{"formula": "monoclinic thallium erbium scandium telluride Tl3Er2ScTe6", "sg": "C2/m, No. 12", "xc": "r2SCAN+rVV10", "remark": "4f levels left out", "computed energy band gap [eV]": 0.52}
{"formula": "trigonal intermetallic MgHf3Co8", "sg": "P3m1, No. 156", "xc": "r2SCAN", "shortest Co–Co distance [angstrom]": 2.38, "minimum Hf–Co interatomic distance [angstrom]": 2.79, "minimum Mg–Co interatomic distance [angstrom]": 2.83}
{"formula": "Y2Co2Te", "sg": "P63/mmc", "xc": "r2SCAN", "avg. Bader charge (Y) [e]": 1.71, "avg. Bader charge (Co) [e]": -1.02, "avg. Bader charge (Te) [e]": -1.37}
{"formula": "tetragonal intermetallic TiV5Au2", "sg": "P-4m2, No. 115", "xc": "r2SCAN", "Ti 3d electron count per atom (filled states)": 3.0, "Ti 3d-band center vs. EF (occupied states) [eV]": -1.67, "V 3d electron count per atom (filled states)": 4.0, "V 3d-band center vs. EF (occupied states) [eV]": -1.42, "Au 5d electron count per atom (filled states)": 9.4, "Au 5d-band center vs. EF (occupied states) [eV]": -5.86}
{"formula": "Mo2Rh4Pt3", "sg": "C2/m", "xc": "r2SCAN", "imaginary part of the interband dielectric function at 0.5 eV": 199, "imaginary part of the interband dielectric function at 0.75 eV": 100, "imaginary part of the interband dielectric function at 1 eV": 71, "imaginary part of the interband dielectric function at 1.25 eV": 62, "imaginary part of the interband dielectric function at 1.5 eV": 59, "imaginary part of the interband dielectric function at 2 eV": 42}
{"formula": "Y3Ti2Al9", "sg": "Immm", "xc": "r2SCAN", "Y 4d electron count per atom (filled states)": 2.2, "Y 4d-band center vs. EF (occupied states) [eV]": -1.99, "Ti 3d electron count per atom (filled states)": 2.9, "Ti 3d-band center vs. EF (occupied states) [eV]": -1.24, "Al 3p electron count per atom (filled states)": 2.3, "Al 3p-band center vs. EF (occupied states) [eV]": -2.86}
{"formula": "Sc4As3S", "sg": "Cmmm", "xc": "r2SCAN", "N_3d(EF) of Sc in states/(eV·Sc atom)": 0.38, "N_4s(EF) of As in states/(eV·As atom)": 0.001, "N_4p(EF) of As in states/(eV·As atom)": 0.059, "N_3p(EF) of S in states/(eV·S atom)": 0.042}
{"formula": "orthorhombic samarium platinum germanide SmPtGe", "sg": "Pnma, No. 62", "xc": "r2SCAN", "density of states at the Fermi energy [per eV per atom]": 0.46}
{"formula": "orthorhombic potassium thallium copper chloride KTlCu2Cl4", "sg": "I222, No. 23", "xc": "r2SCAN+rVV10 shifted to the HSE06 gap", "photon energy hν at the 1 per micron onset of direct absorption [eV]": 4.18, "computed onset–gap separation (E_onset − E_gap) [eV]": 0.25, "photon energy hν at the 10 per micron onset of direct absorption [eV]": 4.24, "direct absorption coefficient at 589 nm [per μm]": 0.00, "η_max of an ideal 0.5 μm thick solar cell (direct transitions only) [%]": 0.0}
{"formula": "Tl4Mg3SnF12", "sg": "Im-3m", "xc": "r2SCAN", "energy spacing of the two uppermost valence bands [eV]": 1.30}
{"formula": "monoclinic AlPSe", "sg": "C2/m, No. 12", "xc": "HSE06", "computed energy band gap [eV]": 1.37}
{"formula": "monoclinic AsIrTe4", "sg": "P2/m, No. 10", "xc": "r2SCAN+rVV10", "absorption cross section per particle volume (C_abs/V) for a small sphere immersed in water, 400 to 700 nm [μm²/μm³]": 10, "absorption cross section per particle volume (C_abs/V) for a small sphere immersed in water, 700 to 1350 nm [μm²/μm³]": 5.0}